Computed values

compound & space group & case & method & remark & result \\
\hline
wurtzite ZnO & P63mc, no. 186 & pair made of a lithium dopant on a zinc site and a lithium dopant on a zinc site, charge-state-specific ground-state geometry & HSE06 & the pair may not be bound; not checked against measurements & (-1/-2) charge transition level above the VBM at -1.5% hydrostatic volume change 1.043 eV; (-1/-2) charge transition level above the VBM at +1.5% hydrostatic volume change 1.120 eV; thermodynamic transition level ε(-1/-2) relative to the valence band maximum under -2% biaxial strain in the (001) plane 1.030 eV; thermodynamic transition level ε(-1/-2) relative to the valence band maximum under +2% biaxial strain in the (001) plane 1.142 eV; (-1/-2) charge transition level above the VBM at -1% strain under uniaxial stress along [100], most favorable defect orientation 1.060 eV; (-1/-2) charge transition level above the VBM at +1% strain under uniaxial stress along [100], most favorable defect orientation 1.075 eV \\
hexagonal GaN & - & pair made of a manganese dopant on a gallium site and a lithium interstitial, charge-state-specific ground-state geometry & HSE06 & not checked against measurements & (+1/0) charge transition level above the VBM at -1.5% hydrostatic volume change 1.179 eV; (+1/0) charge transition level above the VBM at +1.5% hydrostatic volume change 1.095 eV; thermodynamic transition level ε(+1/0) relative to the valence band maximum under -2% biaxial strain in the (001) plane 1.200 eV; thermodynamic transition level ε(+1/0) relative to the valence band maximum under +2% biaxial strain in the (001) plane 1.005 eV; (+1/0) charge transition level above the VBM at -1% strain under uniaxial stress along [100], most favorable defect orientation 1.134 eV; (+1/0) charge transition level above the VBM at +1% strain under uniaxial stress along [100], most favorable defect orientation 1.128 eV \\
B1 MgO & - & pair made of an aluminum dopant on a magnesium site and a magnesium vacancy, charge-state-specific ground-state geometry & HSE06 & the supercell may bias an open shell's anisotropy; not checked against measurements & (+1/0) charge transition level above the VBM at -1.5% hydrostatic volume change 0.434 eV; (+1/0) charge transition level above the VBM at +1.5% hydrostatic volume change 0.454 eV; (+1/0) transition level above the valence band maximum under -2% biaxial (001) in-plane strain, for the lowest-energy orientation 0.392 eV; (+1/0) transition level above the valence band maximum under +2% biaxial (001) in-plane strain, for the lowest-energy orientation 0.462 eV; (+1/0) charge transition level above the VBM at -1% strain under uniaxial stress along [110], most favorable defect orientation 0.410 eV; (+1/0) charge transition level above the VBM at +1% strain under uniaxial stress along [110], most favorable defect orientation 0.410 eV \\
zircon-type HfSiO4 & - & pair made of a lanthanum dopant on a hafnium site and a nitrogen dopant on an oxygen site, charge-state-specific ground-state geometry & HSE06 & the pair may not be bound; the supercell may bias an open shell's anisotropy; not checked against measurements & (-1/-2) charge transition level above the VBM at -1.5% hydrostatic volume change 3.105 eV; (-1/-2) charge transition level above the VBM at +1.5% hydrostatic volume change 3.031 eV; thermodynamic transition level ε(-1/-2) relative to the valence band maximum under -2% biaxial strain in the (001) plane 3.061 eV; thermodynamic transition level ε(-1/-2) relative to the valence band maximum under +2% biaxial strain in the (001) plane 3.056 eV; (-1/-2) charge transition level above the VBM at -1% strain under uniaxial stress along [100], most favorable defect orientation 3.078 eV; (-1/-2) charge transition level above the VBM at +1% strain under uniaxial stress along [100], most favorable defect orientation 3.079 eV \\
4H-SiC & P63mc & interstitial C next to interstitial N, in its lowest form at each charge & HSE06 & not checked against measurements & (+1/-1) charge transition level above the VBM at -1.5% hydrostatic volume change 2.646 eV; (+1/-1) charge transition level above the VBM at +1.5% hydrostatic volume change 2.624 eV; thermodynamic transition level ε(+1/-1) relative to the valence band maximum under -2% biaxial strain in the (001) plane 2.417 eV; thermodynamic transition level ε(+1/-1) relative to the valence band maximum under +2% biaxial strain in the (001) plane 2.663 eV; (+1/-1) charge transition level above the VBM at -1% strain under uniaxial stress along [100], most favorable defect orientation 2.624 eV; (+1/-1) charge transition level above the VBM at +1% strain under uniaxial stress along [100], most favorable defect orientation 2.596 eV \\
alpha-Al2O3 & R-3c & Ca on Al's site next to Zn on Al's site, in its lowest form at each charge & HSE06 & the supercell may bias an open shell's anisotropy; not checked against measurements & (0/-1) charge transition level above the VBM at -1.5% hydrostatic volume change 1.273 eV; (0/-1) charge transition level above the VBM at +1.5% hydrostatic volume change 1.329 eV; thermodynamic transition level ε(0/-1) relative to the valence band maximum under -2% biaxial strain in the (001) plane 1.284 eV; thermodynamic transition level ε(0/-1) relative to the valence band maximum under +2% biaxial strain in the (001) plane 1.140 eV; (0/-1) charge transition level above the VBM at -1% strain under uniaxial stress along [100], most favorable defect orientation 1.304 eV; (0/-1) charge transition level above the VBM at +1% strain under uniaxial stress along [100], most favorable defect orientation 1.290 eV \\
ordered Hf0.5Zr0.5O2 & Pc, no. 7 & pair made of a carbon dopant on an oxygen site and an yttrium dopant on a zirconium site, ordered alloy, ground-state structure in each charge state & HSE06 & its two charges lie on unlike sites or axes; not checked against measurements & (+1/-1) charge transition level above the VBM at -1.5% hydrostatic volume change 3.324 eV; (+1/-1) charge transition level above the VBM at +1.5% hydrostatic volume change 3.319 eV; thermodynamic transition level ε(+1/-1) relative to the valence band maximum under -2% biaxial strain in the (001) plane 3.199 eV; thermodynamic transition level ε(+1/-1) relative to the valence band maximum under +2% biaxial strain in the (001) plane 3.479 eV; (+1/-1) charge transition level above the VBM at -1% strain under uniaxial stress along [100] 3.343 eV; (+1/-1) charge transition level above the VBM at +1% strain under uniaxial stress along [100] 3.293 eV \\
monoclinic HfO2 & - & pair made of a fluorine dopant on an oxygen site and a lutetium dopant on a hafnium site, charge-state-specific ground-state geometry & HSE06 & the supercell may bias an open shell's anisotropy; not checked against measurements & (+1/0) charge transition level above the VBM at -1.5% hydrostatic volume change 0.249 eV; (+1/0) charge transition level above the VBM at +1.5% hydrostatic volume change 0.244 eV; thermodynamic transition level ε(+1/0) relative to the valence band maximum under -2% biaxial strain in the (001) plane 0.276 eV; thermodynamic transition level ε(+1/0) relative to the valence band maximum under +2% biaxial strain in the (001) plane 0.254 eV; (+1/0) charge transition level above the VBM at -1% strain under uniaxial stress along [100] 0.256 eV; (+1/0) charge transition level above the VBM at +1% strain under uniaxial stress along [100] 0.220 eV \\
sinoite (Si2N2O) & - & vanadium dopant on a silicon site, charge-state-specific ground-state geometry & HSE06 & the supercell may bias an open shell's anisotropy; not checked against measurements & (+1/0) charge transition level above the VBM at -1.5% hydrostatic volume change 1.668 eV; (+1/0) charge transition level above the VBM at +1.5% hydrostatic volume change 1.560 eV; thermodynamic transition level ε(+1/0) relative to the valence band maximum under -2% biaxial strain in the (001) plane 1.779 eV; thermodynamic transition level ε(+1/0) relative to the valence band maximum under +2% biaxial strain in the (001) plane 1.478 eV; (+1/0) charge transition level above the VBM at -1% strain under uniaxial stress along [100] 1.665 eV; (+1/0) charge transition level above the VBM at +1% strain under uniaxial stress along [100] 1.557 eV \\
bixbyite In2O3 & Ia-3 & Ag on In's site, in its lowest form at each charge & HSE06 & the supercell may bias an open shell's anisotropy; its two charges lie on unlike sites or axes; not checked against measurements & (+1/0) charge transition level above the VBM at -1.5% hydrostatic volume change 0.871 eV; (+1/0) charge transition level above the VBM at +1.5% hydrostatic volume change 0.769 eV; (+1/0) transition level above the valence band maximum under -2% biaxial (001) in-plane strain, for the lowest-energy orientation 0.855 eV; (+1/0) transition level above the valence band maximum under +2% biaxial (001) in-plane strain, for the lowest-energy orientation 0.720 eV; (+1/0) charge transition level above the VBM at -1% strain under uniaxial stress along [110], most favorable defect orientation 0.794 eV; (+1/0) charge transition level above the VBM at +1% strain under uniaxial stress along [110], most favorable defect orientation 0.772 eV \\